r2SCAN+rVV10 gives orthorhombic Ag2HgSeBr2 (#36) a D_calc of 6.83 g/cm³, an energy above the convex hull of competing phases of 24 meV per atom and an atomization energy per atom of 2.49 eV per atom.
r2SCAN meta-GGA gives Cs2PoF6 (P-3m1) a frequency of the highest optical mode at q = 0 neglecting LO–TO splitting of 509 cm-1, a frequency of the most intense Raman mode in the 120–400 cm⁻¹ range of 177 cm-1, a dS/dΩ of the strongest Raman line within 120–400 cm⁻¹ of 39.3 10⁻⁹ per cm and steradian, a combined scattering efficiency of all Raman peaks from 120 to 400 cm⁻¹ (longitudinal optical phonons omitted) of 52.0 10⁻⁹ per cm and steradian and an integrated intensity of the strongest Raman peak between 120 and 400 cm⁻¹ relative to the whole spectrum of 18 %.